With hybrid DFT (HSE06), we obtain for F6OsPb in R-3 a largest spin moment on one atom of 1.692 μB.